Calculated properties

Mo$_{2}$RhCo (Pmmm) / PET-MAD-S 1.6 (machine-learned potential) (remark: without LO-TO splitting) / top optical phonon 242 cm-1
Hf$_{3}$TaS$_{6}$Te$_{2}$ (C2/m) / r2SCAN+D3(BJ) / volume 23.9 Å³/atom
GaAlPSb (Pmc2$_{1}$) / PET-OMAD-S (machine-learned potential) / volume 24.2 Å³/atom
Mo$_{3}$W$_{5}$ (I-4m2), cell parameters taken from Nb$_{3}$W$_{5}$ / r2SCAN / density of states within about 0.2 eV of the Fermi level 0.474 states/eV per atom
Mo$_{2}$RuIr$_{5}$Al$_{4}$ (I4/mmm), +1.6% [100] uniaxial strain / PBEsol / lowest optical phonon at the zone centre (negative if imaginary) 99.13 cm⁻¹
Cd$_{3}$ZnSTe$_{3}$ (R3m) / Stillinger-Weber (force field) (remark: without LO-TO splitting) / top optical phonon 341 cm-1
TaNbBi$_{2}$ (Pmm2), under biaxial strain of +2% in the (010) plane / N12 / mean in-plane stress, positive in tension 2.150 GPa
SrCaAlGa (F-43m) / SevenNet-0 (machine-learned potential) / volume 27.7 Å³/atom
Cu$_{2}$ZnBr$_{4}$ (P-42m), under 3 GPa / AM05 / calculated band gap 1.57 eV
Li$_{5}$NCl$_{2}$ (R-3m) / PBEsol / volume 13.3 Å³/atom
HfMnIrRh (F-43m) / HSE06 / net moment 1.26 μB/atom
antimony(III) oxyfluoride (SbOF) (Pna2$_{1}$) / GW (G0W0@PBEsol) / calculated smallest direct gap 5.547 eV
Mg$_{2}$Y$_{3}$Zn (P-3m1) / r2SCAN / resistivity times mean free path, ρλ (along c) 13.74 10⁻¹⁶ Ω m²
Hf$_{5}$Pd$_{3}$ (P4/mmm) / HSE06 / density of states within about 0.2 eV of the Fermi level 0.536 states/eV per atom / shear modulus (Hill average) 51.45 GPa / Young's modulus (Hill average) 137.5 GPa / elastic constant C11 223.6 GPa / elastic constant C12 96.19 GPa / elastic constant C13 112.6 GPa
MgAgInGa (Cm) / MACE-MPA-0 (machine-learned potential) / volume 21.8 Å³/atom
LaScCS (R3m) / optB88-vdW (remark: doubtful: the gap is so narrow that the bands may be inverted) / mean electron mass 0.44 m_e